DFT results

r2SCAN gives Co1 Er1 Sn1 (Pnma, #62) (remark: metallic, and in good metals electrons carry most of the heat) a Pugh's ratio B/G of 1.56, a speed of longitudinal sound waves of 3.99 km/s, a shear sound velocity of 2.35 km/s, an average sound velocity of 2.60 km/s, a θD of 283 K and a κL,min of 0.65 W m-1 K-1. r2SCAN gives Ir1 Ni3 Sc4 (Pmmm, #47) (remark: metallic, and in good metals electrons carry most of the heat) a Pugh's ratio B/G of 2.36, a speed of longitudinal sound waves of 5.33 km/s, a shear sound velocity of 2.77 km/s, an average sound velocity of 3.10 km/s, a θD of 367 K and a κL,min of 0.96 W m-1 K-1. r2SCAN gives Ga4 Mg2 Ni1 Pd1 (Amm2, #38) (remark: metallic, and in good metals electrons carry most of the heat) a Pugh's ratio B/G of 2.61, a speed of longitudinal sound waves of 4.73 km/s, a shear sound velocity of 2.38 km/s, an average sound velocity of 2.67 km/s, a θD of 315 K and a κL,min of 0.83 W m-1 K-1. r2SCAN+U gives As1 Ce1 O3 (P21/m, #11) a Pugh's ratio B/G of 2.76, a speed of longitudinal sound waves of 5.04 km/s, a shear sound velocity of 2.49 km/s, an average sound velocity of 2.80 km/s, a θD of 347 K and a κL,min of 0.97 W m-1 K-1. r2SCAN+rVV10 predicts that Cr1 S3 Sn1 (R-3, #148) has a Pugh's ratio B/G of 1.62, a speed of longitudinal sound waves of 3.60 km/s, a shear sound velocity of 2.09 km/s, an average sound velocity of 2.32 km/s, a θD of 251 K and a κL,min of 0.57 W m-1 K-1. r2SCAN predicts that Ge1 Si1 Ta1 (P4/nmm, #129) (remark: metallic, and in good metals electrons carry most of the heat) has a Pugh's ratio B/G of 1.41, a speed of longitudinal sound waves of 5.85 km/s, a shear sound velocity of 3.53 km/s, an average sound velocity of 3.90 km/s, a θD of 461 K and a κL,min of 1.1 W m-1 K-1. r2SCAN predicts that Ag1 Al3 Ga4 (C2/m, #12) (remark: metallic, and in good metals electrons carry most of the heat) has a Pugh's ratio B/G of 3.71, a speed of longitudinal sound waves of 3.69 km/s, a shear sound velocity of 1.64 km/s, an average sound velocity of 1.85 km/s, a θD of 214 K and a κL,min of 0.58 W m-1 K-1. r2SCAN predicts that La4YAu5 (P4/mmm) (remark: metallic, and in good metals electrons carry most of the heat) has a Pugh's ratio B/G of 3.55, a speed of longitudinal sound waves of 3.16 km/s, a shear sound velocity of 1.43 km/s, an average sound velocity of 1.61 km/s, a θD of 162 K and a κL,min of 0.38 W m-1 K-1. r2SCAN gives Zr4SnN2S (P-6m2) (remark: metallic, and in good metals electrons carry most of the heat) a Pugh's ratio B/G of 1.97, a speed of longitudinal sound waves of 6.21 km/s, a shear sound velocity of 3.42 km/s, an average sound velocity of 3.81 km/s, a θD of 448 K and a κL,min of 1.1 W m-1 K-1. r2SCAN predicts that magnesium aluminum oxide (MgAl2O4) (R3m, #160) has a Pugh's ratio B/G of 1.83, a speed of longitudinal sound waves of 9.82 km/s, a shear sound velocity of 5.52 km/s, an average sound velocity of 6.14 km/s, a θD of 866 K and a κL,min of 2.6 W m-1 K-1. Measurements on MgAl2O4 (spinel, Fd-3m) find a longitudinal speed of sound of 9700 m/s (average value), a transverse speed of sound of 5.49 km/s (298 K, zero-pressure intercept of fit to high-pressure data, sideband fluorescence) and a Debye temperature of 862 K (single crystal, 298 K, from elastic constants, natural, ordered). r2SCAN gives In1 N2 P1 Ti4 (P-6m2, #187) (remark: metallic, and in good metals electrons carry most of the heat) a Pugh's ratio B/G of 1.50, a speed of longitudinal sound waves of 7.51 km/s, a shear sound velocity of 4.46 km/s, an average sound velocity of 4.94 km/s, a θD of 622 K and a κL,min of 1.6 W m-1 K-1. r2SCAN gives NiZnGa4 (I4/mcm) (remark: metallic, and in good metals electrons carry most of the heat) a Pugh's ratio B/G of 2.46, a speed of longitudinal sound waves of 4.52 km/s, a shear sound velocity of 2.32 km/s, an average sound velocity of 2.60 km/s, a θD of 312 K and a κL,min of 0.83 W m-1 K-1. r2SCAN+U gives Cs1 F2 Fe1 H1 O4 P1 (C2221, #20) a Pugh's ratio B/G of 1.87, a speed of longitudinal sound waves of 4.77 km/s, a shear sound velocity of 2.66 km/s, an average sound velocity of 2.97 km/s, a θD of 364 K and a κL,min of 0.95 W m-1 K-1. r2SCAN gives CsTlO2 (R-3m) a Pugh's ratio B/G of 3.56, a speed of longitudinal sound waves of 3.63 km/s, a shear sound velocity of 1.64 km/s, an average sound velocity of 1.85 km/s, a θD of 209 K and a κL,min of 0.55 W m-1 K-1. r2SCAN+rVV10 gives Au1 Sn4 Te5 (I4/mmm, #139) (remark: metallic, and in good metals electrons carry most of the heat) a Pugh's ratio B/G of 2.15, a speed of longitudinal sound waves of 3.37 km/s, a shear sound velocity of 1.81 km/s, an average sound velocity of 2.02 km/s, a θD of 194 K and a κL,min of 0.41 W m-1 K-1. r2SCAN+rVV10 predicts that Se4 Si1 Sr2 (P21/m, #11) has a Pugh's ratio B/G of 2.15, a speed of longitudinal sound waves of 3.61 km/s, a shear sound velocity of 1.93 km/s, an average sound velocity of 2.16 km/s, a θD of 213 K and a κL,min of 0.46 W m-1 K-1. r2SCAN predicts that Fe2 Ga1 La1 (Pmma, #51) (remark: metallic, and in good metals electrons carry most of the heat) has a Pugh's ratio B/G of 1.86, a speed of longitudinal sound waves of 4.29 km/s, a shear sound velocity of 2.40 km/s, an average sound velocity of 2.67 km/s, a θD of 299 K and a κL,min of 0.71 W m-1 K-1. r2SCAN gives Rh1 Sc2 Si2 (C2/m, #12) (remark: metallic, and in good metals electrons carry most of the heat) a Pugh's ratio B/G of 1.68, a speed of longitudinal sound waves of 6.92 km/s, a shear sound velocity of 3.99 km/s, an average sound velocity of 4.43 km/s, a θD of 513 K and a κL,min of 1.3 W m-1 K-1. r2SCAN gives Au1 Ni1 Ta6 (Pm-3, #200) (remark: metallic, and in good metals electrons carry most of the heat) a Pugh's ratio B/G of 2.33, a speed of longitudinal sound waves of 4.53 km/s, a shear sound velocity of 2.37 km/s, an average sound velocity of 2.65 km/s, a θD of 306 K and a κL,min of 0.78 W m-1 K-1. r2SCAN gives NiIrZn2 (Fm-3m) (remark: metallic, and in good metals electrons carry most of the heat) a Pugh's ratio B/G of 2.90, a speed of longitudinal sound waves of 4.83 km/s, a shear sound velocity of 2.35 km/s, an average sound velocity of 2.64 km/s, a θD of 337 K and a κL,min of 0.97 W m-1 K-1. r2SCAN gives Al1 Ga2 Ti3 (Cmmm, #65) (remark: metallic, and in good metals electrons carry most of the heat) a Pugh's ratio B/G of 1.56, a speed of longitudinal sound waves of 6.51 km/s, a shear sound velocity of 3.82 km/s, an average sound velocity of 4.24 km/s, a θD of 505 K and a κL,min of 1.3 W m-1 K-1. r2SCAN predicts that La2Cu4GaAl (P-3m1) (remark: metallic, and in good metals electrons carry most of the heat) has a Pugh's ratio B/G of 4.23, a speed of longitudinal sound waves of 3.96 km/s, a shear sound velocity of 1.68 km/s, an average sound velocity of 1.90 km/s, a θD of 209 K and a κL,min of 0.56 W m-1 K-1. r2SCAN gives Fe2 La3 N3 P2 (I4/mmm, #139) (remark: metallic, and in good metals electrons carry most of the heat) a Pugh's ratio B/G of 1.64, a speed of longitudinal sound waves of 6.46 km/s, a shear sound velocity of 3.74 km/s, an average sound velocity of 4.15 km/s, a θD of 497 K and a κL,min of 1.3 W m-1 K-1. r2SCAN+U predicts that BaMn3Cr4O12 (Im-3) (remark: metallic, and in good metals electrons carry most of the heat) has a Pugh's ratio B/G of 2.19, a speed of longitudinal sound waves of 7.73 km/s, a shear sound velocity of 4.12 km/s, an average sound velocity of 4.60 km/s, a θD of 631 K and a κL,min of 1.9 W m-1 K-1.